DFT results

## Ta4Mo in I4/m, (100) surface, 18.2 Å film
OFR2 results
work function: 3.99 eV

## CuGaSiO4 in #24, point defect F(i)^{×}, cell size N_atoms = 28
RS-DDH results
remark: doubtful
calculated largest E$_{g}$ near the Fermi energy: 1.283 eV

## orthorhombic MoPt$_{2}$(100) surface in Immm, no. 71, 5.5 Å film
rev-vdW-DF2 results
work function: 5.31 eV

## ScPdGa in Pnma, (001) surface, 15.0 Å film
HSE06 results
average DOS within approximately ±0.2 eV of the Fermi level: 0.524 states/eV per atom

## tetragonal Ta$_{2}$NbMo$_{13}$ in P4/mmm, no. 123
r2SCAN+D3(BJ)-ATM results
calculated band gap: 0.00 eV

## monoclinic Sn$_{3}$Ge$_{8}$Si in Cm, no. 8, As-on-Ge substitution (As$_\text{Ge}$) (site 8 of 8), 1 in 24
optB86b-vdW results
remark: doubtful: it includes the strain energy of another functional's geometry
substitution energy: 0.24 eV

## trigonal AuCuSn$_{2}$(10$\bar{1}$0) surface in P$\bar{3}$m1, no. 164, 11.0 Å film
HSE06 results
average DOS within approximately ±0.2 eV of the Fermi level: 0.373 states/eV per atom

## tetragonal Ta$_{5}$Mn$_{4}$Fe(110) surface in P4/mmm, no. 123, 4.3 Å film
PBEsol results
average nearest-neighbor distance: 2.433 angstrom
film thickness t from the outermost nuclear positions: 2.203 angstrom
minimum atomic pair distance r$_{min}$: 2.421 angstrom

## tetragonal Rh$_{4}$Al(110) surface in I4/m, no. 87, 16.9 Å film
HSE06 results
work function: 4.64 eV

## orthorhombic triiron boride in Pnma, no. 62
SCAN+rVV10 results
average DOS within approximately ±0.4 eV of the Fermi level: 0.483 states/eV per atom
spin polarization near the Fermi level: -41.92 %
largest local magnetic moment (spin contribution): 2.649 μ_B

## tetragonal Co$_{2}$Ni(100) surface in I4/mmm, no. 139, 4.9 Å film
LDA results
average DOS within approximately ±0.2 eV of the Fermi level: 1.157 states/eV per atom
spin polarization near the Fermi level: -70.79 %
largest local magnetic moment (spin contribution): 1.803 μ_B

## monoclinic VAlO$_{3}$(100) surface in P2$_{1}$/m, no. 11, 14.7 Å film
r2SCAN+D3(BJ) results
remark: not the ground state
CBM depth below vacuum: 4.14 eV